{"compound": "trigonal Cu2 Pd1", "space_group": "P-3m1, #164", "method": "r2SCAN meta-GGA", "lowest optical phonon at the zone centre (negative if imaginary) [cm⁻¹]": 90.77}
{"compound": "AgHS", "space_group": "Aem2", "system": "+1.5% biaxial strain in the (100) plane, other dimensions held", "method": "PET-OMat-S+D3(BJ) (machine-learned potential)", "lowest optical phonon at the zone centre (negative if imaginary) [cm⁻¹]": 42.76}